Calculated properties

| formula | symmetry | system | experiment | method | remark | result |
|---|---|---|---|---|---|---|
| Fr2RbNbTe4 | I-42m | neutral Rb-on-Fr antisite, 32-atom cell | - | HSE | - | calculated max. energy gap near E_F 1.920 eV; calculated HOMO-LUMO gap 1.920 eV |
| CdZn6Se3Te4 | R3m | - | - | rMS-RPBEl | - | calculated max. energy gap near E_F 0.351 eV; calculated HOMO-LUMO gap 0.351 eV |
| rhombohedral Ca2BiTaO6 | No. 148 | zirconium on the bismuth site, 1 in every 4 substituted | - | HSE | doubtful: the moment doesn't fit the electron count, so bands are partly filled on this k-mesh | calculated max. energy gap near E_F 3.013 eV; calculated HOMO-LUMO gap 0.000 eV; total spin magnetic moment of the cell 0.750 μB; max. atomic spin moment m_s 0.062 μB |
| Hf2N2Se | P63/mmc | - | - | HSE | - | calculated max. energy gap near E_F 1.463 eV; calculated HOMO-LUMO gap 1.463 eV |
| cubic NiO | No. 225 | hydrogen on the oxygen site, 1 in every 16 substituted | undoped NiO (rock salt, Fm-3m): band gap = 3.7 eV | r2SCANh | not the ground state | calculated max. energy gap near E_F 1.753 eV; total spin magnetic moment of the cell 31 μB; max. atomic spin moment m_s 1.734 μB |
| monoclinic K2PdSe2 | No. 12 | - | - | AK13 | - | calculated max. energy gap near E_F 1.462 eV; calculated HOMO-LUMO gap 1.462 eV |
| monoclinic MgMnBi2S4Cl2 | No. 12 | neutral bismuth monovacancy, 30-atom supercell | - | HSE | not the ground state | calculated max. energy gap near E_F 0.957 eV; calculated HOMO-LUMO gap 0.000 eV; total spin magnetic moment of the cell 12 μB; max. atomic spin moment m_s 4.269 μB |
| rhombohedral ordered Cd0.5Zn0.5S0.75Se0.25 | No. 160 | indium on the cadmium site (site 1 of 2), 1 in every 8 substituted | - | GGA-PBEsol | - | calculated max. energy gap near E_F 0.830 eV; calculated HOMO-LUMO gap 0.000 eV |
| ilmenite-type ZnGeO3 | - | - | - | MS-B86bl | - | calculated max. energy gap near E_F 2.763 eV; calculated HOMO-LUMO gap 2.763 eV |
| Bi2Sb4S2Te7 | P3m1 | Se substituting for Te (site 5 of 7), 1 in 21 | - | HSE06+D3(BJ) | - | calculated max. energy gap near E_F 0.270 eV; calculated HOMO-LUMO gap 0.270 eV |
| Ga2SeS | - | sheet | - | HISS | - | calculated max. energy gap near E_F 3.379 eV; calculated HOMO-LUMO gap 3.379 eV |
| Y2C3N6 | C2/m | Lu substituting for Y, 1 in 8 | - | vdW-DF2 | - | calculated max. energy gap near E_F 2.395 eV; calculated HOMO-LUMO gap 2.395 eV |
| M-type GdTaO4 | C2/c | - | - | PBEsol+SOC | - | calculated max. energy gap near E_F 3.290 eV; calculated HOMO-LUMO gap 3.290 eV |
| rhombohedral ordered In0.75Al0.25P0.75As0.25 | No. 160 | - | - | HSE | - | calculated max. energy gap near E_F 1.393 eV; calculated HOMO-LUMO gap 1.393 eV |
| TlCuHfS3 | Cmcm | - | - | HSE | - | calculated max. energy gap near E_F 1.781 eV; calculated HOMO-LUMO gap 1.781 eV |
| orthorhombic Al4CO4 | No. 36 | indium on the aluminum site (site 2 of 3), 1 in every 24 substituted | - | evGW0@r2SCAN | - | calculated max. energy gap near E_F 5.892 eV; calculated HOMO-LUMO gap 5.892 eV |